First-principles data

ωB97X-D3(BJ) gives the insertion channel of the gas-phase SiF2 + CuI reaction leading to Cu(SiF2I) a Cu–I bond distance (reacting bond, first reactant) of 2.37 Å, a MBO of the reacting Cu–I bond in reactant 1 of 1.04 and a net charge on the Cu atom in reactant 1 by Hirshfeld partitioning of 0.36 e.